Calculated properties

Formula & Symmetry & Functional & G-modulus [GPa] & E [GPa] & Lateral contraction ratio ν & D_calc [g cm⁻³] & Inverse volume compressibility [GPa] & Universal anisotropy factor A_U \\
\hline
Fe1 Nb1 Ta1 & Ima2 & r2SCAN & 59.1 & 161 & 0.36 & 11.5 & 193 & 0.10 \\
Ga1 In1 S5 Sr2 & Cmc2₁ & r2SCAN & 21.5 & 56.5 & 0.31 & 4.10 & 48.6 & 3.6 \\
Al2 La1 Mg1 Pd4 & R-3m & r2SCAN & 33.6 & 91.1 & 0.36 & 7.45 & 106 & 0.32 \\
Au1 Ge4 La2 Ni3 & P-4m2 & r2SCAN & 55.1 & 143 & 0.30 & 8.72 & 118 & 0.38 \\
Bi2O(SO4)2 & P-1 & r2SCAN & 26.2 & 65.4 & 0.25 & 5.84 & 41.9 & 0.66 \\
C3 S6 Ta6 Y1 & C2/m & r2SCAN & 73.9 & 184 & 0.25 & 8.69 & 120 & 0.27 \\
Au1 La1 Mg1 Zn1 & F-43m & r2SCAN & 16.9 & 46.8 & 0.38 & 7.86 & 67.0 & 0.19 \\
Al1 Mn1 Pd6 & P4/mmm & r2SCAN & 51.1 & 139 & 0.36 & 10.2 & 171 & 2.0 \\